Simulation summary

GaAl2N3 (Imm2), pressurized to 5 GPa; r2SCAN; static relative permittivity 8
hexagonal molybdenum ditelluride, +2% strain along [11-20], no Poisson relaxation; RS-DDH; calculated energy gap 1.0 eV [observed: unstrained MoTe2 (P63/mmc): band gap = 1.0 eV (indirect, bulk)]
YInSe3 (Cm); r2SCAN+D3(BJ); mean atomic volume 29 Å^3/atom
Pb2BO3Br (P321); r2SCAN; mean clamped-ion dielectric constant 3.996; n_avg (long-wavelength limit, mean over directions) 1.999; birefringence (n_e − n_o) -0.006